DFT results

According to rev-vdW-DF2//r2SCAN+rVV10, the reaction MoOCl4 → MoOCl3* + Cl* (dissociative adsorption) on bare Co(0001) facet (0.84 nm² surface cell) (remark: r2SCAN+rVV10 missed its lab check on barriers; a lower path may exist) has an Ea (relative to the adsorbed state) of -0.01 eV, an apparent barrier referenced to separated reactants of -3.50 eV, an activation energy for the back reaction of 0.38 eV and an overall energy barrier (largest rise from any state to a later one) of 0.00 eV. According to optB88-vdW//r2SCAN+rVV10, the reaction O-H* + MoO2Cl2 → O-MoO2Cl* + HCl on amorphous HfO₂ with 6.7 OH/nm² (1.19 nm² supercell) (remark: r2SCAN+rVV10 missed its lab check on barriers; a lower path may exist; one patch of a glass that a learned potential made) has an activation energy Ea referenced to the adsorbed state of 0.73 eV and a transition-state energy referenced to the reactants at infinite separation of -0.97 eV. At the r2SCAN+rVV10 level, the reaction Si-H* + SiMe3(NMe2) → Si-NMe2* + SiHMe3 (SiMe3(NMe2) = (dimethylamino)trimethylsilane) on H-covered Si₀.₅Ge₀.₅(100)-(2×1) in which both atoms of every dimer carry one H each (1.22 nm² supercell) (remark: this method missed its lab check on barriers; one random arrangement of the alloy) shows an activation energy Ea referenced to the adsorbed state of 1.24 eV and a transition-state energy referenced to the reactants at infinite separation of 0.78 eV. At the ωB97M-V//r2SCAN+rVV10 level, the reaction C2F3O2* + H2 → CF3COOH + H* at a full inhibitor layer of CF3COOH (bound by CF3COOH + NH2* → C2O2F3* + NH3; 3.4 per nm²) on amorphous Si3N4 with 4.3 NH2 and 4.3 NH per nm² (1.16 nm² cell) (remark: r2SCAN+rVV10 missed its lab check on layers' densities and losses; its edge-sharing tetrahedra may be unusually reactive; one patch of a glass that a learned potential made; the slab has a lower form) shows an activation energy Ea referenced to the adsorbed state of 2.23 eV, a transition-state energy referenced to the reactants at infinite separation of 2.10 eV, a reaction energy with the products still adsorbed, referenced to the separated reactants of 0.33 eV, an overall reaction energy, separated reactants to separated products of 1.16 eV and an energy required to desorb the gaseous product of 0.83 eV. At the ωB97M-V//r2SCAN+rVV10 level, the reaction C5H13O2Si* + H* → C3H8 + C2H6O2Si* at a full inhibitor layer of trimethoxy(propyl)silane (bound by Si(nPr)(OMe)3 + H* → SiC5H13O2* + CH4O; 2.0 per nm²) on amorphous TiO₂ with 4.1 OH/nm² (1.46 nm² supercell) (remark: r2SCAN+rVV10 missed its lab check on layers' densities and losses; a higher saddle may lie on the way; one patch of a glass that a learned potential made; other bonds change too) shows a reaction barrier of 2.23 eV. At the rev-vdW-DF2//r2SCAN+rVV10 level, the etch step *RhF2 + *F → RhF3(g) (the Rh is an adatom, and takes F from the terrace) on Rh(111) with 9.1 F per nm² on its terrace (0.99 nm² cell) (remark: not checked against measurements; a higher saddle may lie on the way; its electronic state is in doubt; r2SCAN+rVV10's magnetism here may be an artefact) shows an energy barrier of 0.10 eV and a reverse barrier height referenced to the adsorbed products of 0.07 eV. According to rev-vdW-DF2//r2SCAN+rVV10, the etch step (*O)Si(OH)3 + H2O(g) → *OH + Si(OH)4(g) (H2O breaking the last Si-O back bond, with a neighbouring group of the surface as the proton's relay; once the site has reacted with 1 H2O) on amorphous SiO₂ with an OH coverage of 4.1 nm⁻² (1.45 nm² cell, Si site starting with 1.61, 1.62, 1.63 and 1.64 Å bonds to O) (remark: r2SCAN+rVV10 missed its lab check on barriers; one patch of a glass that a learned potential made; one site of one small amorphous model; the surface is metastable, as it has a lower form) has an activation energy Ea, referenced to the adsorbed state of 1.15 eV, an energy of the TS referenced to the separated reactants of 0.57 eV, a reverse barrier height referenced to the adsorbed products of 1.10 eV and a maximum energy climb along the path through desorption, from any state to a later one of 1.29 eV. At the rev-vdW-DF2//r2SCAN+rVV10 level, the reaction nPrCOOH → C4H7O2* + H* (by O-H scission, with the H going to the surface's N; nPrCOOH = butanoic acid) on clean (100) surface of TiN (1.16 nm² supercell) (remark: r2SCAN+rVV10 missed its lab check on barriers; the saddle may be that of another motion) shows an activation energy Ea referenced to the adsorbed state of 0.02 eV, a transition-state energy referenced to the reactants at infinite separation of -1.11 eV and a greatest barrier out of a local minimum on the reaction path of 0.52 eV.